First-principles data

## hydroxylated monoclinic HfO2(-111), with 2.3 terminal OH and 2.3 bridging OH per nm², surface Hf atom (bonded to 6 O, and to Br of the adsorbate; 1.8 Å below the adsorbate-free surface's top heavy atom; one of 3 alike) beside reacted HfBr4 (split into Br3Hf (on Hf and O) and Br (on Hf)), coverage 0.76 per nm²
r2SCAN ΔSCF on r2SCAN+rVV10 geometries results
remark: its lab check passed, but had no case like this; other products may be lower; less sure for a transition metal in a compound
hafnium 4f7/2 core-electron binding energy shift (ΔCEBE) from the same level in the substrate: 0.13 eV
initial-state component of the Hf 4f7/2 binding energy shift with respect to the substrate line: 0.15 eV
final-state contribution to the Hf 4f7/2 core-level shift relative to the substrate peak: -0.02 eV

## amorphous Ta<sub>2</sub>O<sub>5</sub> with 4.7×10¹⁴ OH/cm², tricarbonyl(trimethylenemethane)ruthenium adsorbed on a full inhibitor layer of (dimethylamino)trimethylsilane (bound by SiMe3(NMe2) + H* → SiC3H9* + C2H7N; 3.9 per nm²), less one molecule per cell,, 1.27 nm² surface unit cell
optB88-vdW//r2SCAN+rVV10 results
remark: not checked against measurements; one patch of a glass that a learned potential made; the slab has a lower form
ΔE<sub>ads</sub> for the molecularly adsorbed state (negative = stable): -0.66 eV

## interstitial O in a stack of amorphous HfO2 and amorphous SiO2 between TiN(001) electrodes with 1.7 more O per nm², 2.0 Å from the electrode's outer plane at interface 1 (with the amorphous HfO2), 8.6×10¹³ per cm²
hybrid DFT (HSE06) results
remark: one site in one model; the defect moves or rebonds away from this site; includes a wider rearrangement of the stack; not checked against measurements
E<sub>form</sub> (E<sub>F</sub> = electrode Fermi level, μ referenced to molecular O<sub>2</sub>): -4.51 eV

## Pd8In2Se (space group P4/mmm), r2SCAN structure
LAK results
ρλ along the a axis at constant λ: 21.4 ×10⁻¹⁶ Ω m²
resistivity–mean free path product for transport along c, constant-λ approximation: 36.0 ×10⁻¹⁶ Ω m²
resistivity-mean free path product ρλ in the constant-λ approximation (from the orientationally averaged conductivity): 24.7 ×10⁻¹⁶ Ω m²

## Si(001)-(2×1):Cl, reaction GeH4(g) + Cl* → GeH3* + HCl(g) (exchange with a surface group; the two bonds swap partners) at a surface Ge atom next to Si, surface cell area 2.36 nm²
ωB97M-V//r2SCAN+rVV10 results
remark: not checked against measurements; includes a rearrangement after desorption
maximum uphill energy along the full pathway through desorption, from any state to any later one: 1.60 eV

## an O vacancy with added H and F near the interface of amorphous Al2O3 on amorphous InGaZn4O7, 0.2 Å into the amorphous Al2O3 from interface 1
DFT (r2SCAN) results
remark: one site in one model; shallow levels aren't counted
stable charge state across the a-InGaZn<sub>4</sub>O<sub>7</sub> band gap: 2 e

## P42/nmc-phase Hf<sub>0.5</sub>Zr<sub>0.5</sub>O<sub>2</sub> whose cation sites are 12.5% La and whose O sites are 3.12% vacant, the vacancies compensating the dopant, in-plane lattice fixed to the polar phase's (111) plane at +2% biaxial strain, most stable orientation of this phase, one Hf<sub>14</sub>Zr<sub>14</sub>La<sub>4</sub>O<sub>62</sub> special quasirandom structure
r2SCAN+rVV10 results
remark: this method missed its lab check; the tetragonal cell is distorted, and is tetragonal only on average
average clamped static dielectric constant: 35.9
static κ normal to the film at fixed strain, fourfold axis about 55° off the film normal: 29.4
minimum principal static dielectric constant (clamped, constant strain): 27.5
middle principal static relative permittivity at fixed strain: 34.5
maximum principal static dielectric constant, strain-clamped: 45.6

## diamond-cubic germanium, Hg<sub>Ge</sub> defect, net magnetization 1 μB (q = -1), 0 μB (q = -2)
HISS results
remark: such values missed their lab check
energy released on relaxing charge state -1 from the equilibrium geometry of charge state -2 to its own: 0.07 eV
Huang–Rhys S of the final charge state -1 after a vertical transition at the geometry of charge state -2: 5.1
effective mode energy in charge state -1, one-dimensional -1/-2 configuration coordinate: 13 meV
energy released on relaxing charge state -2 from the equilibrium geometry of charge state -1 to its own: 0.09 eV
Huang–Rhys S of the final charge state -2 after a vertical transition at the geometry of charge state -1: 6.3
effective mode energy in charge state -2, one-dimensional -1/-2 configuration coordinate: 15 meV